## barium silver gold oxide Ba2AgAuO4 in C2/m
PBEsol results
mean distance from the Ba site to its 6 nearest neighbours: 2.698 Å